First-principles data

KTlS(100) surface (P2_1/m), 11.1 Å slab
functional: HSE06
calculated band gap: 2.18 eV

LiAgAl2Se4 (I-42m), Hg_Ag, 1 out of 5
functional: r²SCAN+rVV10
remark: doubtful: a missing or small moment may come from starting with too little spin, or none
energy of substitution: 1.48 eV

ordered Hf0.875Ti0.125C (R-3m), W_Hf (site 2 of 4), 1 out of 21
functional: r²SCAN+SOC
mean density of states in a window of roughly ±0.4 eV centred on EF: 0.160 states/eV per atom

ordered Hg0.25Zn0.75Se (Pmn2_1)
functional: HSE06
a: 8.213 angstrom
b-axis length: 7.107 angstrom
length of lattice vector c: 6.741 angstrom

LaRuFeP2 (I-4m2)
functional: PBEsol
bulk modulus K: 129 GPa

BaCoF6(11-20) surface (R-3m), 10.9 Å slab
functional: r²SCAN+rVV10
conduction band minimum below the vacuum level: 8.07 eV

Ba5Ga (P4/mmm)
functional: HSE06
calculated band gap: 0.00 eV

CsO3(001) surface (P2_1/c), 7.7 Å slab
functional: TASK
remark: doubtful: the cells may differ in a second way, such as a distortion that only some of them made, so their differences needn't come from the stated change
conduction band minimum below the vacuum level: 3.10 eV